formula & symmetry & expt. & method & result \\
\hline
AgBiSe2 & I41/amd & AgBiSe2 (P-3m1): formation enthalpy = -94.1 kJ/mol (298 K, EMF); AgBiSe2 (room-temperature phase, hexagonal, P-3m1): density = 7.94 g/cm³ (298 K, X-ray) & r²SCAN+rVV10 & convex hull distance ΔE_hull 46 meV atom⁻¹; cohesive energy per atom 3.06 eV/atom; calculated density 8.03 g/cm³; formation enthalpy with spin-orbit coupling -0.231 eV/atom \\
La4P2SeBr & P2/m, no. 10 & - & r²SCAN+rVV10 & Drude plasma frequency 3.29 eV; rms electron group velocity at EF 5.29 ×10⁵ m/s; λ × ρ0 25.5 ×10⁻¹⁶ Ω m²; smallest principal plasma frequency 2.52 eV; maximum plasma frequency 3.63 eV; product of bulk resistivity and mean free path (ρ0λ) along the optimal axis 21.4 ×10⁻¹⁶ Ω m² \\
Ca3PbSe4 & Cmmm & - & HSE & calculated band-gap energy 2.9 eV \\
LaSbO2Se & Cmcm, no. 63 & - & r²SCAN & calculated direct gap Eg^dir 2.90 eV; calculated E_gap with SO coupling 2.63 eV \\